Computed values

1. the reaction CF3C(O)2CHC(CF3)O* → CHC(CF3)O* + CF3C(O)O* on Cu(111): rev-vdW-DF2 (remark: this method missed its lab check) activation barrier from the adsorbed reactant 0.67 eV
2. reaction Ru(C2H5)Cp(CO)2* → RuCp(CO)2* + C2H5* on Ru(0001) precovered with 7.5 NH per nm², 1.59 nm² cell: r²SCAN+rVV10//rev-vdW-DF2 (remark: the same calculation in rev-vdW-DF2 missed its lab check on clean surfaces' barriers) activation barrier from the adsorbed reactant 0.92 eV, energy of the transition state relative to the gas-phase reactant -1.51 eV, energy of the transition state less that on the clean surface, both relative to the gas 1.41 eV
3. *SiHOC(CF$_3$)(CHC(CF$_3$)(O)) dissociation to *hfac + *SiH on Rh(211), hfac: hexafluoroacetylacetonate: r²SCAN+rVV10//rev-vdW-DF2 (remark: the same calculation in rev-vdW-DF2 missed its lab check; a lower path, on which other bonds change too, may exist; the saddle is mainly another motion than the bond's breaking; the slab's lower magnetic state isn't used) activation barrier from the adsorbed reactant 0.81 eV
4. the reaction CCCCC* → CCC* + C2* on Mo(321): r²SCAN+rVV10//rev-vdW-DF2 (remark: the same calculation in rev-vdW-DF2 missed its lab check) activation barrier from the adsorbed reactant 0.55 eV
5. SiI$_2$N(CH$_3$)$_2$* → N(CH$_3$)$_2$* + SiI$_2$* on the Si-terminated (10$\bar{1}$1) surface of hexagonal MoSi$_2$: optB88-vdW//rev-vdW-DF2 (remark: the same calculation in rev-vdW-DF2 missed its lab check; the barrier may be too low, as DFT didn't follow the whole path) activation barrier from the adsorbed reactant 0.34 eV
6. the reaction IrF3* → IrF2* + F* on Ir(111): RPBE//rev-vdW-DF2 activation barrier from the adsorbed reactant 0.43 eV
7. CH$_3$N(a) → CH$_3$(a) + N(a) on the Si-terminated (110) face of Mo$_3$Si: rev-vdW-DF2 (remark: this method missed its lab check) activation barrier from the adsorbed reactant 1.80 eV
8. breakup of surface-bound CH$_3$C into adsorbed CH$_3$ and a C adatom on the Si-terminated (011) face of PtSi (unit cell edges b < a < c): r²SCAN+rVV10//rev-vdW-DF2 (remark: the same calculation in rev-vdW-DF2 missed its lab check; the surface itself rearranges) activation barrier from the adsorbed reactant 2.82 eV